[DFT-r2SCAN] Cu₂ZrSTe₂ in C2/m: heat of formation = -0.8 eV/atom